Q: What does r²SCAN+U+rVV10 give for CrOCl (space group Pmmn, No. 59) (T = 600 K)?
A: The 50% thermal conductivity accumulation frequency at 100 nm grain size is 144 cm⁻¹ and the 90% thermal conductivity accumulation frequency at 100 nm grain size is 378 cm⁻¹.

Q: What does r²SCAN give for CuO (space group P42/mmc) (at 300 K)?
A: The 50% thermal conductivity accumulation frequency at 100 nm grain size is 108 cm⁻¹ and the 90% thermal conductivity accumulation frequency at 100 nm grain size is 234 cm⁻¹.

Task: estimate the r²SCAN+U+rVV10 result for NiHfCl6 (space group P-31c) (at 300 K).
Answer: 50% thermal conductivity accumulation frequency at 100 nm grain size 42 cm⁻¹ and 90% thermal conductivity accumulation frequency at 100 nm grain size 78 cm⁻¹

Task: estimate the r²SCAN+rVV10 result for rock salt SrTe (space group Fm$\bar{3}$m, No. 225) (T = 300 K).
Answer: 50% thermal conductivity accumulation frequency at 100 nm grain size 69 cm⁻¹ and 90% thermal conductivity accumulation frequency at 100 nm grain size 105 cm⁻¹

Task: estimate the r²SCAN result for Sm$_{2}$O$_{2}$Te (space group I4/mmm, No. 139) (T = 600 K).
Answer: 50% thermal conductivity accumulation frequency at 100 nm grain size 90 cm⁻¹ and 90% thermal conductivity accumulation frequency at 100 nm grain size 419 cm⁻¹

Task: estimate the r²SCAN result for AgTeO4 (space group P21/c) (at 600 K).
Answer: 50% thermal conductivity accumulation frequency at 100 nm grain size 83 cm⁻¹ and 90% thermal conductivity accumulation frequency at 100 nm grain size 206 cm⁻¹

Q: What does r²SCAN give for Cu2In2TeS3 (space group C2) (at 300 K)?
A: The 50% thermal conductivity accumulation frequency at 100 nm grain size is 42 cm⁻¹ and the 90% thermal conductivity accumulation frequency at 100 nm grain size is 91 cm⁻¹.

Q: What does r²SCAN give for La$_{3}$CuO$_{2}$S$_{3}$ (space group Pnma, No. 62) (T = 600 K)?
A: The 50% thermal conductivity accumulation frequency at 100 nm grain size is 53 cm⁻¹ and the 90% thermal conductivity accumulation frequency at 100 nm grain size is 150 cm⁻¹.

Task: estimate the r²SCAN result for TiMnIrSi (space group F$\bar{4}$3m, No. 216) (T = 600 K).
Answer: 50% thermal conductivity accumulation frequency at 100 nm grain size 109 cm⁻¹ and 90% thermal conductivity accumulation frequency at 100 nm grain size 303 cm⁻¹

Q: What does r²SCAN+U give for InCrTeO$_{6}$ (space group P$\bar{3}$1c, No. 163) (T = 600 K)?
A: The 50% thermal conductivity accumulation frequency at 100 nm grain size is 97 cm⁻¹ and the 90% thermal conductivity accumulation frequency at 100 nm grain size is 255 cm⁻¹.

Task: estimate the r²SCAN+rVV10 result for Sc3AsTe3 (space group P21/m) (at 600 K).
Answer: 50% thermal conductivity accumulation frequency at 100 nm grain size 56 cm⁻¹ and 90% thermal conductivity accumulation frequency at 100 nm grain size 129 cm⁻¹

Task: estimate the r²SCAN+U result for La$_{3}$VO$_{6}$ (space group Cmc2$_{1}$, No. 36) (T = 600 K).
Answer: 50% thermal conductivity accumulation frequency at 100 nm grain size 52 cm⁻¹ and 90% thermal conductivity accumulation frequency at 100 nm grain size 248 cm⁻¹

Q: What does r²SCAN+rVV10 give for MnIn2Se2S2 (space group C2) (at 300 K)?
A: The 50% thermal conductivity accumulation frequency at 100 nm grain size is 40 cm⁻¹ and the 90% thermal conductivity accumulation frequency at 100 nm grain size is 79 cm⁻¹.

Task: estimate the r²SCAN result for CaSnO3 (space group Cmcm) (at 600 K).
Answer: 50% thermal conductivity accumulation frequency at 100 nm grain size 123 cm⁻¹ and 90% thermal conductivity accumulation frequency at 100 nm grain size 335 cm⁻¹

Task: estimate the r²SCAN+rVV10 result for MgHgSn$_{2}$P$_{4}$ (space group I$\bar{4}$, No. 82) (T = 600 K).
Answer: 50% thermal conductivity accumulation frequency at 100 nm grain size 65 cm⁻¹ and 90% thermal conductivity accumulation frequency at 100 nm grain size 122 cm⁻¹

Task: estimate the r²SCAN result for CdSc2S4 (space group Fd-3m) (at 300 K).
Answer: 50% thermal conductivity accumulation frequency at 100 nm grain size 61 cm⁻¹ and 90% thermal conductivity accumulation frequency at 100 nm grain size 178 cm⁻¹

Task: estimate the r²SCAN result for beta-PbO$_{2}$ (T = 300 K).
Answer: 50% thermal conductivity accumulation frequency at 100 nm grain size 83 cm⁻¹ and 90% thermal conductivity accumulation frequency at 100 nm grain size 207 cm⁻¹

Q: What does r²SCAN give for Lu6IrO12 (space group R-3) (at 300 K)?
A: The 50% thermal conductivity accumulation frequency at 100 nm grain size is 60 cm⁻¹ and the 90% thermal conductivity accumulation frequency at 100 nm grain size is 238 cm⁻¹.

Task: estimate the r²SCAN result for Sr6GaN5 (space group P63/mcm) (at 600 K).
Answer: 50% thermal conductivity accumulation frequency at 100 nm grain size 58 cm⁻¹ and 90% thermal conductivity accumulation frequency at 100 nm grain size 145 cm⁻¹

Q: What does r²SCAN give for perrierite-type Sr$_{4}$Ti$_{5}$Si$_{4}$O$_{22}$ (space group C2/m, No. 12) (T = 600 K)?
A: The 50% thermal conductivity accumulation frequency at 100 nm grain size is 77 cm⁻¹ and the 90% thermal conductivity accumulation frequency at 100 nm grain size is 404 cm⁻¹.

Q: What does r²SCAN give for CuLi6B4O10 (space group P-1, no. 2) (temp. 300 K)?
A: The 50% thermal conductivity accumulation frequency at 100 nm grain size is 89 cm⁻¹ and the 90% thermal conductivity accumulation frequency at 100 nm grain size is 270 cm⁻¹.

Q: What does r²SCAN give for LaAuO$_{2}$ (space group Immm, No. 71) (T = 300 K)?
A: The 50% thermal conductivity accumulation frequency at 100 nm grain size is 62 cm⁻¹ and the 90% thermal conductivity accumulation frequency at 100 nm grain size is 190 cm⁻¹.

Q: What does r²SCAN give for SiS2 (space group Pna21) (at 300 K)?
A: The 50% thermal conductivity accumulation frequency at 100 nm grain size is 77 cm⁻¹ and the 90% thermal conductivity accumulation frequency at 100 nm grain size is 228 cm⁻¹.

Q: What does r²SCAN give for Ta2O5 (space group Cm) (at 600 K)?
A: The 50% thermal conductivity accumulation frequency at 100 nm grain size is 62 cm⁻¹ and the 90% thermal conductivity accumulation frequency at 100 nm grain size is 566 cm⁻¹.

Q: What does r²SCAN give for BeSnAsP (space group Cc) (at 600 K)?
A: The 50% thermal conductivity accumulation frequency at 100 nm grain size is 65 cm⁻¹ and the 90% thermal conductivity accumulation frequency at 100 nm grain size is 152 cm⁻¹.

Q: What does r²SCAN give for Cu$_{3}$VTeS$_{3}$ (space group R3m, No. 160) (T = 600 K)?
A: The 50% thermal conductivity accumulation frequency at 100 nm grain size is 48 cm⁻¹ and the 90% thermal conductivity accumulation frequency at 100 nm grain size is 72 cm⁻¹.

Task: estimate the r²SCAN result for α-Y$_{2}$Si$_{2}$O$_{7}$ (space group P$\bar{1}$, No. 2) (T = 300 K).
Answer: 50% thermal conductivity accumulation frequency at 100 nm grain size 85 cm⁻¹ and 90% thermal conductivity accumulation frequency at 100 nm grain size 245 cm⁻¹

Task: estimate the r²SCAN result for Nb3Si (space group I-4) (at 600 K).
Answer: 50% thermal conductivity accumulation frequency at 100 nm grain size 68 cm⁻¹ and 90% thermal conductivity accumulation frequency at 100 nm grain size 148 cm⁻¹

Task: estimate the r²SCAN result for SrCa2S3 (space group P-3m1) (at 300 K).
Answer: 50% thermal conductivity accumulation frequency at 100 nm grain size 114 cm⁻¹ and 90% thermal conductivity accumulation frequency at 100 nm grain size 212 cm⁻¹

Q: What does r²SCAN give for MgBe$_{2}$Se$_{3}$ (space group Cc, No. 9) (T = 300 K)?
A: The 50% thermal conductivity accumulation frequency at 100 nm grain size is 84 cm⁻¹ and the 90% thermal conductivity accumulation frequency at 100 nm grain size is 159 cm⁻¹.

Task: estimate the r²SCAN result for terlinguaite (Hg$_{2}$OCl) (T = 300 K).
Answer: 50% thermal conductivity accumulation frequency at 100 nm grain size 30 cm⁻¹ and 90% thermal conductivity accumulation frequency at 100 nm grain size 133 cm⁻¹

Task: estimate the r²SCAN result for Ga(IO3)3 (space group P63) (at 300 K).
Answer: 50% thermal conductivity accumulation frequency at 100 nm grain size 42 cm⁻¹ and 90% thermal conductivity accumulation frequency at 100 nm grain size 133 cm⁻¹